Calculated properties

compound  case  functional  remark  result
T-phase (P4mm) BaTiO3 (001) layer between two grounded Pt (001) contacts  17 cation planes thick, ending in TiO2, fcc Pt strained to fit the film, abrupt single-domain model, with Nb in place of all the outermost cations at its top interface, polarized toward the top interface, at the interface that the polarization points away from  r2SCAN+rVV10  not checked against measurements  distance from the film's outermost cations to the electrode's first plane 2.17 Å; buckling of the electrode's first plane 0.02 Å; Bader charge of the nearer half of the electrode 0.48 e/nm²; mean Bader charge of the film's outermost O -1.14 e; greatest height of the film's O beyond its outermost cations 0.06 Å
short-circuited W(110)/Pca2_1-ZrO2(001)/W(110) heterostructure  8 cation planes thick, bcc W strained to fit the film, abrupt single-domain model, polarization counted from cubic fluorite, with 1/2 N added for each outermost cation at its top interface, polarized away from the top interface, at the interface that the polarization points toward  r2SCAN+rVV10  not checked against measurements  distance from the film's outermost cations to the electrode's first plane 2.56 Å; buckling of the electrode's first plane 0.34 Å; Bader charge of the nearer half of the electrode 0.04 e/nm²; mean Bader charge of the film's outermost O -1.26 e; greatest height of the film's O beyond its outermost cations 0.92 Å
wurtzite Al0.67Sc0.33N(0001) film sandwiched between two Pt(111) electrodes under short-circuit boundary conditions  8 cation planes thick, ordered alloy with zigzag chains of the rarer cation, fcc Pt strained to fit the film, single domain, with 1/3 F added for each outermost cation at its top interface, polarized toward the top interface, at the interface that the polarization points toward  r2SCAN+rVV10  not checked against measurements; the film reconstructed here  distance from the film's outermost cations to the electrode's first plane 2.26 Å; buckling of the electrode's first plane 0.44 Å; Bader charge of the nearer half of the electrode -4.81 e/nm²; mean Bader charge of the film's outermost F -0.89 e; mean Bader charge of the film's outermost N -1.92 e; greatest height of the film's F beyond its outermost cations -1.00 Å
Pt(111)/Pca2_1-Hf0.5Zr0.5O2(111)/Pt(111) junction in short circuit  6 cation planes thick, ordered alloy, fcc Pt strained to fit the film, abrupt single-domain model, polarization counted from cubic fluorite, with 1/2 O removed and 1/2 N added for each outermost cation at its top interface, polarized away from the top interface, at the interface that the polarization points away from  r2SCAN+rVV10  not checked against measurements  distance from the film's outermost cations to the electrode's first plane 2.85 Å; buckling of the electrode's first plane 0.82 Å; Bader charge of the nearer half of the electrode 0.57 e/nm²; mean Bader charge of the film's outermost N -1.06 e; mean Bader charge of the film's outermost O -1.28 e; greatest height of the film's N beyond its outermost cations 1.59 Å
shorted Hf0.5Zr0.5O2 FeCAP (Pca21 phase, (001) orientation) with RuAl(110) on both sides  8 cation planes thick, ordered alloy, CsCl-type RuAl strained to fit the film, abrupt single-domain model, polarization counted from cubic fluorite, with 1/2 O removed for each outermost cation at its top interface, polarized away from the top interface, at the interface that the polarization points away from  r2SCAN+rVV10  not checked against measurements  distance from the film's outermost cations to the electrode's first plane 2.61 Å; buckling of the electrode's first plane 0.31 Å; Bader charge of the nearer half of the electrode -0.15 e/nm²; mean Bader charge of the film's outermost O -1.40 e; greatest height of the film's O beyond its outermost cations 1.51 Å
zero-bias junction of FE Hf0.5Zr0.5O2(001) (Pca2_1) with Ti-terminated TiN(111) on both sides  8 cation planes thick, ordered alloy, rock-salt TiN strained to fit the film, abrupt single-domain model, polarization counted from cubic fluorite, with Nb in place of all the outermost cations and 1/2 O added for each outermost cation at its top interface, polarized away from the top interface, at the interface that the polarization points away from  r2SCAN+rVV10  not checked against measurements; the film became distorted at an interface; the film reconstructed here  distance from the film's outermost cations to the electrode's first plane 2.57 Å; buckling of the electrode's first plane 0.25 Å; Bader charge of the nearer half of the electrode 10.14 e/nm²; mean Bader charge of the film's outermost O -1.35 e; greatest height of the film's O beyond its outermost cations 1.46 Å
short-circuited Ru(0001)/Pca2_1-ZrO2(111)/Ru(0001) heterostructure  6 cation planes thick, hcp Ru strained to fit the film, abrupt single-domain model, polarization counted from cubic fluorite, with 1/2 N added for each outermost cation at its top interface, polarized toward the top interface, at the interface that the polarization points away from  r2SCAN+rVV10  not checked against measurements  distance from the film's outermost cations to the electrode's first plane 2.90 Å; buckling of the electrode's first plane 0.17 Å; Bader charge of the nearer half of the electrode 1.47 e/nm²; mean Bader charge of the film's outermost O -1.25 e; greatest height of the film's O beyond its outermost cations 0.99 Å
short-circuited W(110)/Pca2_1-Hf0.5Zr0.5O2(001)/W(110) heterostructure  8 cation planes thick, ordered alloy, bcc W strained to fit the film, abrupt single-domain model, polarization counted from cubic fluorite, with Ru in place of the metal of the electrode's first plane at its top interface, polarized away from the top interface, at the interface that the polarization points toward  r2SCAN+rVV10  not checked against measurements  distance from the film's outermost cations to the electrode's first plane 2.57 Å; buckling of the electrode's first plane 0.33 Å; Bader charge of the nearer half of the electrode 0.05 e/nm²; mean Bader charge of the film's outermost O -1.26 e; greatest height of the film's O beyond its outermost cations 0.92 Å
wurtzite AlN(0001) film sandwiched between Ti-terminated TiN(111) electrodes under short-circuit conditions  8 cation planes thick, rock-salt TiN strained to fit the film, abrupt single-domain model, with 1/3 N added for each outermost cation at its top interface, polarized toward the top interface, at the interface that the polarization points toward  r2SCAN+rVV10  not checked against measurements  distance from the film's outermost cations to the electrode's first plane 2.81 Å; buckling of the electrode's first plane 0.00 Å; Bader charge of the nearer half of the electrode 6.90 e/nm²; mean Bader charge of the film's outermost N -2.26 e; greatest height of the film's N beyond its outermost cations 1.73 Å
tetragonal-phase (P4mm) PbTiO3 (001) capacitor with a SrO-ended SrRuO3(001) lower electrode and a Pd(001) upper electrode, shorted  17 cation planes thick, ending in TiO2, cubic perovskite SrRuO3 and fcc Pd strained to fit the film, abrupt single-domain model, polarized away from the top interface, at the interface that the polarization points away from  r2SCAN+rVV10  not checked against measurements  distance from the film's outermost cations to the electrode's first plane 2.34 Å; buckling of the electrode's first plane 0.00 Å; Bader charge of the nearer half of the electrode 1.49 e/nm²; mean Bader charge of the film's outermost O -1.13 e; greatest height of the film's O beyond its outermost cations 0.25 Å
Cr(111)/Pca2_1-ZrO2(111)/Cr(111) junction in short circuit  6 cation planes thick, bcc Cr strained to fit the film, abrupt single-domain model, polarization counted from cubic fluorite, at the interface that the polarization points away from  r2SCAN+rVV10  not checked against measurements; the electrode is strained by up to 6.5%; an electrode reconstructed  distance from the film's outermost cations to the electrode's first plane 2.37 Å; buckling of the electrode's first plane 0.20 Å; Bader charge of the nearer half of the electrode 2.87 e/nm²; mean Bader charge of the film's outermost O -1.34 e; greatest height of the film's O beyond its outermost cations 1.27 Å
a shorted capacitor of tetragonal (P4mm) BaTiO3 (001) on SrO-ended SrRuO3(001) and under TiN(001)  17 cation planes thick, ending in TiO2, cubic perovskite SrRuO3 and rock-salt TiN strained to fit the film, abrupt single-domain model, polarized away from the top interface, reached by spontaneous reversal from the opposite polarity, at the interface that the polarization points away from  r2SCAN+rVV10  not checked against measurements; the top electrode is strained by up to 6.1%  distance from the film's outermost cations to the electrode's first plane 2.22 Å; buckling of the electrode's first plane 0.22 Å; Bader charge of the nearer half of the electrode 2.46 e/nm²; mean Bader charge of the film's outermost O -1.28 e; greatest height of the film's O beyond its outermost cations 0.18 Å
wurtzite Al0.86Sc0.14N(0001) film sandwiched between two Rh(111) electrodes under short-circuit boundary conditions  8 cation planes thick, ordered alloy with zigzag chains of the rarer cation, fcc Rh strained to fit the film, abrupt single-domain model, at the interface that the polarization points toward  r2SCAN+rVV10  not checked against measurements  distance from the film's outermost cations to the electrode's first plane 2.31 Å; buckling of the electrode's first plane 0.36 Å; Bader charge of the nearer half of the electrode -5.59 e/nm²; mean Bader charge of the film's outermost N -2.28 e; greatest height of the film's N beyond its outermost cations -0.31 Å
a shorted capacitor of wurtzite Al0.86Sc0.14N (0001) between N-ended VN(111) electrodes  8 cation planes thick, ordered alloy with zigzag chains of the rarer cation, rock-salt VN strained to fit the film, abrupt single-domain model, at the interface that the polarization points away from  r2SCAN+rVV10  not checked against measurements; an electrode reconstructed  distance from the film's outermost cations to the electrode's first plane 3.11 Å; buckling of the electrode's first plane 0.21 Å; Bader charge of the nearer half of the electrode 2.88 e/nm²; mean Bader charge of the film's outermost N -2.06 e; greatest height of the film's N beyond its outermost cations 0.70 Å
short-circuited IrO2(110)/P4mm-BaTiO3(001)/IrO2(110) heterostructure with O-terminated IrO2 at both interfaces  11 cation planes thick, ending in BaO, rutile IrO2 strained to fit the film, single domain, polarity named as it started, at the interface that the polarization points toward  r2SCAN+rVV10  not checked against measurements; the film didn't stay uniform, so its phase and any polarization are only the starting ones; an interface reacted  distance from the film's outermost cations to the electrode's first plane 2.00 Å; buckling of the electrode's first plane 0.04 Å; Bader charge of the nearer half of the electrode -1.83 e/nm²; mean Bader charge of the film's outermost O -1.17 e; greatest height of the film's O beyond its outermost cations 1.07 Å
wurtzite Al0.67Sc0.33N(0001) film sandwiched between two Mo(110) electrodes under short-circuit boundary conditions  8 cation planes thick, ordered alloy with zigzag chains of the rarer cation, bcc Mo strained to fit the film, single domain, with Si in place of all the outermost cations at its top interface, polarized toward the top interface, at the interface that the polarization points away from  r2SCAN+rVV10  not checked against measurements  distance from the film's outermost cations to the electrode's first plane 2.55 Å; buckling of the electrode's first plane 0.29 Å; Bader charge of the nearer half of the electrode 3.43 e/nm²; mean Bader charge of the film's outermost N -2.01 e; greatest height of the film's N beyond its outermost cations 0.88 Å